Simulation summary

Formula  Symmetry  Functional  Remark  Result
BaSrHgGe  No. 131  PBEsol  -  volume 31 Å³/atom
NbPt2  No. 227  revTPSS  doubtful: it includes the strain energy of another functional's geometry  formation enthalpy -0.3 eV/atom